Relaxed structures from a DFT study of the ligand transfer F* + HI → I* + HF, which hands I to a top Zn atom (originally bonded to 4 F and 1 O) on fluorinated wurtzite ZnO(10-10), with 11.9 F per nm²

They can include metastable forms and reference structures, such as a clean host or a free molecule. Learned potentials proposed many of the starting structures, and made any amorphous part.

A slab (F32HIO48Zn64), relaxed in r2SCAN+rVV10 with the first 72 atoms held:
146
Lattice="12.232 0 0 -5.4269 10.9622 0 0 0 27.5" pbc="T T F"
F 7.604 2.604 6
F 3.189 5.344 6
F -1.225 8.085 6
F 6.592 10.825 6
F 5.708 0.108 6.566
F 1.293 2.848 6.566
F 9.11 5.589 6.566
F 4.696 8.329 6.566
Zn 0.763 1.065 7.164
Zn 8.58 3.806 7.164
Zn 4.166 6.546 7.164
Zn -0.249 9.287 7.164
Zn 6.806 1.475 7.353
Zn 2.391 4.216 7.353
Zn -2.023 6.957 7.353
Zn 5.794 9.697 7.353
O 2.419 0.333 7.753
O 10.237 3.073 7.753
O 5.822 5.814 7.753
O 1.407 8.554 7.753
F 8.484 0.379 7.923
F 4.069 3.119 7.923
F -0.345 5.86 7.923
F 7.472 8.6 7.923
O 11.643 0.29 8.563
Zn 10.093 1.431 8.645
O 7.228 3.031 8.563
Zn 5.678 4.171 8.645
O 2.813 5.771 8.563
Zn 1.264 6.912 8.645
O -1.601 8.512 8.563
Zn -3.151 9.652 8.645
Zn 3.641 1.34 8.679
Zn -0.774 4.081 8.679
Zn 7.043 6.822 8.679
Zn 2.629 9.562 8.679
F 5.519 0.695 8.988
F 1.105 3.436 8.988
F 8.922 6.176 8.988
F 4.507 8.917 8.988
Zn 12.2 0.006 10.413
Zn 7.785 2.747 10.413
Zn 3.371 5.487 10.413
Zn -1.044 8.228 10.413
O 9.46 1.704 10.505
O 5.045 4.444 10.505
O 0.63 7.185 10.505
O -3.784 9.925 10.505
O 3.331 1.725 10.573
O -1.083 4.466 10.573
O 6.734 7.206 10.573
O 2.319 9.947 10.573
Zn 6.114 0.017 10.766
Zn 1.699 2.757 10.766
Zn -2.716 5.498 10.766
Zn 5.102 8.238 10.766
Zn 9.171 0.023 11.44
Zn 10.832 2.724 11.447
Zn 4.756 2.763 11.44
Zn 0.342 5.504 11.44
Zn 6.417 5.465 11.447
Zn -4.073 8.244 11.44
Zn 2.002 8.205 11.447
Zn -2.412 10.946 11.447
O 0.27 1.677 11.48
O 6.446 1.766 11.519
O 8.087 4.417 11.48
O 2.031 4.507 11.519
O -2.384 7.247 11.519
O 3.673 7.158 11.48
O -0.742 9.898 11.48
O 5.433 9.988 11.519
O 2.48 0.288 13.348
O 8.677 0.385 13.323
O 4.247 3.137 13.305
Zn 8.618 4.067 13.348
O 5.906 5.772 13.347
O -0.172 5.866 13.315
Zn 4.208 6.773 13.328
O 1.462 8.517 13.333
O 7.671 8.607 13.319
Zn -0.219 9.552 13.345
Zn 0.796 1.327 13.35
Zn 7 1.405 13.365
O 10.297 3.02 13.356
Zn 2.569 4.154 13.37
Zn -1.845 6.901 13.377
Zn 5.995 9.637 13.375
Zn 3.9 1.39 14.045
Zn 2.927 9.573 14.015
Zn -0.517 4.122 14.071
Zn 7.348 6.849 14.065
O 4.553 8.531 14.144
O 5.545 0.356 14.186
O 1.133 3.093 14.191
O 8.983 5.804 14.222
O 11.696 0.333 14.35
O 7.251 3.073 14.316
O 2.837 5.819 14.331
O -1.563 8.563 14.341
Zn 10.018 1.354 14.446
Zn 5.579 4.112 14.423
Zn 1.161 6.855 14.414
Zn -3.247 9.591 14.458
F 3.306 2.059 15.833
F 6.756 7.532 15.837
F 2.274 10.182 15.805
F -1.068 4.706 15.903
Zn 4.871 8.12 16.027
Zn 1.429 2.738 16.083
Zn 9.292 5.45 16.137
Zn 0.412 10.944 16.062
Zn 0.103 0.026 16.239
Zn 7.845 2.843 16.178
Zn 3.45 5.549 16.188
Zn -0.945 8.285 16.201
O 9.364 1.657 16.305
O 4.989 4.399 16.261
O 0.631 7.161 16.27
O -3.76 9.884 16.326
F 5.13 9.991 16.567
F -2.565 7.242 16.835
F 6.267 1.741 16.876
F 1.839 4.502 16.91
O 0.171 1.754 16.978
O 7.955 4.514 16.989
O 3.647 7.208 17.041
O -0.709 9.923 17.076
Zn 8.962 0.028 17.339
Zn 4.598 2.843 17.469
Zn 0.263 5.691 17.543
Zn 10.742 2.36 17.616
Zn 6.326 5.233 17.64
Zn 2.008 7.999 17.605
Zn 8.014 8.364 17.587
Zn -2.369 10.621 17.695
F 3.521 1.465 18.267
F 6.876 6.989 18.288
F 2.458 9.756 18.29
F 6.72 10.212 18.647
F 10.202 0.738 18.737
F 5.412 3.977 18.811
F -3.032 9.219 18.844
H 5.934 10.762 18.8
F 1.169 6.803 18.857
I -1.376 4.443 19.102

A slab (F32HIO48Zn64), relaxed in r2SCAN+rVV10 with the first 72 atoms held:
146
Lattice="12.232 0 0 -5.4269 10.9622 0 0 0 27.5" pbc="T T F"
F 7.604 2.604 6
F 3.189 5.344 6
F -1.225 8.085 6
F 6.592 10.825 6
F 5.708 0.108 6.566
F 1.293 2.848 6.566
F 9.11 5.589 6.566
F 4.696 8.329 6.566
Zn 0.763 1.065 7.164
Zn 8.58 3.806 7.164
Zn 4.166 6.546 7.164
Zn -0.249 9.287 7.164
Zn 6.806 1.475 7.353
Zn 2.391 4.216 7.353
Zn -2.023 6.957 7.353
Zn 5.794 9.697 7.353
O 2.419 0.333 7.753
O 10.237 3.073 7.753
O 5.822 5.814 7.753
O 1.407 8.554 7.753
F 8.484 0.379 7.923
F 4.069 3.119 7.923
F -0.345 5.86 7.923
F 7.472 8.6 7.923
O 11.643 0.29 8.563
Zn 10.093 1.431 8.645
O 7.228 3.031 8.563
Zn 5.678 4.171 8.645
O 2.813 5.771 8.563
Zn 1.264 6.912 8.645
O -1.601 8.512 8.563
Zn -3.151 9.652 8.645
Zn 3.641 1.34 8.679
Zn -0.774 4.081 8.679
Zn 7.043 6.822 8.679
Zn 2.629 9.562 8.679
F 5.519 0.695 8.988
F 1.105 3.436 8.988
F 8.922 6.176 8.988
F 4.507 8.917 8.988
Zn 12.2 0.006 10.413
Zn 7.785 2.747 10.413
Zn 3.371 5.487 10.413
Zn -1.044 8.228 10.413
O 9.46 1.704 10.505
O 5.045 4.444 10.505
O 0.63 7.185 10.505
O -3.784 9.925 10.505
O 3.331 1.725 10.573
O -1.083 4.466 10.573
O 6.734 7.206 10.573
O 2.319 9.947 10.573
Zn 6.114 0.017 10.766
Zn 1.699 2.757 10.766
Zn -2.716 5.498 10.766
Zn 5.102 8.238 10.766
Zn 9.171 0.023 11.44
Zn 10.832 2.724 11.447
Zn 4.756 2.763 11.44
Zn 0.342 5.504 11.44
Zn 6.417 5.465 11.447
Zn -4.073 8.244 11.44
Zn 2.002 8.205 11.447
Zn -2.412 10.946 11.447
O 0.27 1.677 11.48
O 6.446 1.766 11.519
O 8.087 4.417 11.48
O 2.031 4.507 11.519
O -2.384 7.247 11.519
O 3.673 7.158 11.48
O -0.742 9.898 11.48
O 5.433 9.988 11.519
O 2.476 0.298 13.34
O 8.66 0.384 13.314
Zn 0.795 1.335 13.347
O 10.298 3.032 13.345
O 4.257 3.135 13.311
O 5.898 5.769 13.35
O -0.165 5.871 13.314
Zn 4.213 6.795 13.341
O 1.468 8.517 13.336
O 7.659 8.602 13.311
Zn -0.215 9.544 13.337
Zn 6.982 1.415 13.381
Zn 8.605 4.062 13.359
Zn 2.578 4.151 13.374
Zn -1.84 6.895 13.372
Zn 5.988 9.631 13.369
Zn 2.908 9.589 14.039
Zn 3.907 1.388 14.052
Zn -0.514 4.126 14.061
Zn 7.349 6.837 14.052
O 5.538 0.333 14.187
O 1.13 3.093 14.204
O 8.988 5.808 14.217
O 4.548 8.559 14.188
O 11.668 0.341 14.33
O 2.835 5.827 14.32
O -1.563 8.558 14.336
Zn 9.986 1.375 14.42
O 7.28 3.058 14.357
Zn 5.606 4.095 14.443
Zn 1.163 6.858 14.416
Zn -3.241 9.591 14.416
F 3.272 2.034 15.828
F 6.761 7.545 15.819
F 2.272 10.212 15.837
F -1.061 4.715 15.891
Zn 1.416 2.742 16.099
Zn 9.299 5.436 16.129
Zn 4.887 8.171 16.07
Zn 0.378 10.92 16.077
Zn 0.102 0.059 16.166
Zn 3.451 5.568 16.175
Zn -0.944 8.295 16.192
O 9.416 1.631 16.288
Zn 7.854 2.788 16.283
O 4.968 4.408 16.256
O 0.635 7.185 16.272
O -3.786 9.885 16.269
F 6.128 1.787 16.706
F 5.283 9.956 16.843
F 1.829 4.516 16.9
O 7.926 4.532 16.942
F -2.563 7.245 16.858
O 0.219 1.714 17.046
O 3.653 7.221 17.035
O -0.783 9.93 17.094
Zn 9.009 0.037 17.387
Zn 4.56 2.864 17.475
Zn 0.269 5.712 17.541
Zn 8.008 8.324 17.472
Zn 10.78 2.346 17.636
Zn 6.312 5.221 17.645
Zn 2.023 8.005 17.619
Zn -2.444 10.666 17.668
F 3.472 1.493 18.269
F 6.867 6.996 18.261
F 2.506 9.74 18.31
F 7.745 1.978 18.767
F 5.335 4.027 18.816
F -3.406 9.441 18.825
F 9.957 0.995 18.872
F 1.166 6.822 18.865
H 8.591 1.681 19.107
I -1.389 4.484 19.075

A slab (F31IO48Zn64), relaxed in r2SCAN+rVV10 with the first 72 atoms held:
144
Lattice="12.232 0 0 -5.4269 10.9622 0 0 0 27.5" pbc="T T F"
F 7.604 2.604 6
F 3.189 5.344 6
F -1.225 8.085 6
F 6.592 10.825 6
F 5.708 0.108 6.566
F 1.293 2.848 6.566
F 9.11 5.589 6.566
F 4.696 8.329 6.566
Zn 0.763 1.065 7.164
Zn 8.58 3.806 7.164
Zn 4.166 6.546 7.164
Zn -0.249 9.287 7.164
Zn 6.806 1.475 7.353
Zn 2.391 4.216 7.353
Zn -2.023 6.957 7.353
Zn 5.794 9.697 7.353
O 2.419 0.333 7.753
O 10.237 3.073 7.753
O 5.822 5.814 7.753
O 1.407 8.554 7.753
F 8.484 0.379 7.923
F 4.069 3.119 7.923
F -0.345 5.86 7.923
F 7.472 8.6 7.923
O 11.643 0.29 8.563
Zn 10.093 1.431 8.645
O 7.228 3.031 8.563
Zn 5.678 4.171 8.645
O 2.813 5.771 8.563
Zn 1.264 6.912 8.645
O -1.601 8.512 8.563
Zn -3.151 9.652 8.645
Zn 3.641 1.34 8.679
Zn -0.774 4.081 8.679
Zn 7.043 6.822 8.679
Zn 2.629 9.562 8.679
F 5.519 0.695 8.988
F 1.105 3.436 8.988
F 8.922 6.176 8.988
F 4.507 8.917 8.988
Zn 12.2 0.006 10.413
Zn 7.785 2.747 10.413
Zn 3.371 5.487 10.413
Zn -1.044 8.228 10.413
O 9.46 1.704 10.505
O 5.045 4.444 10.505
O 0.63 7.185 10.505
O -3.784 9.925 10.505
O 3.331 1.725 10.573
O -1.083 4.466 10.573
O 6.734 7.206 10.573
O 2.319 9.947 10.573
Zn 6.114 0.017 10.766
Zn 1.699 2.757 10.766
Zn -2.716 5.498 10.766
Zn 5.102 8.238 10.766
Zn 9.171 0.023 11.44
Zn 10.832 2.724 11.447
Zn 4.756 2.763 11.44
Zn 0.342 5.504 11.44
Zn 6.417 5.465 11.447
Zn -4.073 8.244 11.44
Zn 2.002 8.205 11.447
Zn -2.412 10.946 11.447
O 0.27 1.677 11.48
O 6.446 1.766 11.519
O 8.087 4.417 11.48
O 2.031 4.507 11.519
O -2.384 7.247 11.519
O 3.673 7.158 11.48
O -0.742 9.898 11.48
O 5.433 9.988 11.519
O 2.479 0.297 13.341
O 8.662 0.384 13.312
Zn 0.796 1.334 13.348
O 10.298 3.03 13.347
O 4.247 3.131 13.308
O 5.898 5.774 13.347
O -0.163 5.869 13.314
Zn 4.21 6.796 13.34
O 1.465 8.519 13.335
O 7.662 8.599 13.311
Zn -0.214 9.557 13.346
Zn 6.984 1.405 13.372
Zn 8.615 4.068 13.352
Zn 2.569 4.15 13.376
Zn -1.839 6.894 13.374
Zn 5.991 9.629 13.368
Zn 2.91 9.588 14.036
Zn 3.905 1.385 14.061
Zn -0.513 4.124 14.066
Zn 7.353 6.835 14.055
O 5.545 0.346 14.216
O 1.13 3.088 14.212
O 8.99 5.805 14.229
O 4.549 8.557 14.184
O 11.673 0.336 14.329
O 7.259 3.067 14.325
O 2.84 5.822 14.326
O -1.562 8.561 14.334
Zn 9.993 1.366 14.425
Zn 5.587 4.105 14.425
Zn 1.166 6.857 14.417
Zn -3.243 9.591 14.421
F 3.282 2.043 15.838
F 6.755 7.527 15.823
F 2.287 10.198 15.832
F -1.046 4.739 15.888
Zn 1.407 2.738 16.112
Zn 9.315 5.438 16.146
Zn 4.88 8.17 16.065
Zn 0.419 10.935 16.108
Zn 0.084 0.062 16.179
Zn 7.887 2.807 16.188
Zn 3.462 5.552 16.18
Zn -0.933 8.303 16.19
O 9.403 1.623 16.279
O 4.987 4.388 16.259
O 0.639 7.185 16.273
O -3.8 9.887 16.268
F 5.273 9.947 16.839
F 6.27 1.744 16.881
F 1.838 4.512 16.896
F -2.56 7.255 16.853
O 7.955 4.503 16.959
O 3.667 7.204 17.041
O 0.198 1.72 17.051
O -0.793 9.949 17.07
Zn 9 0.038 17.431
Zn 4.597 2.842 17.472
Zn 0.27 5.707 17.542
Zn 8.007 8.327 17.471
Zn 6.335 5.213 17.633
Zn 2.034 7.989 17.617
Zn 10.753 2.315 17.7
Zn -2.451 10.668 17.662
F 3.501 1.486 18.272
F 6.893 6.977 18.263
F 2.434 9.744 18.295
F 9.898 0.992 18.835
F 5.412 3.979 18.813
F -3.409 9.446 18.824
F 1.193 6.797 18.863
I -1.376 4.489 19.086
